Compound & Space group & Method & Remark & Result \\
\hline
Bi$_2$HfO$_4$Se & P4/mmm & vdW-DF-cx & - & atomic volume 15 Å3/atom \\
CuTiCl$_6$ & P$\bar{4}$2$_1$m & r²SCAN+U & the magnetic order is undecided & magnetic moment per atom 0.1 Bohr magnetons per atom \\
VCrPtGa & F$\bar{4}$3m & DFT-r2SCAN & - & ΔH$_f$ -0.3 eV atom⁻¹ \\
CaMo$_3$N$_6$ & P6$_3$/mcm & r²SCAN+rVV10 & - & ΔH$_f$ -0.4 eV atom⁻¹ \\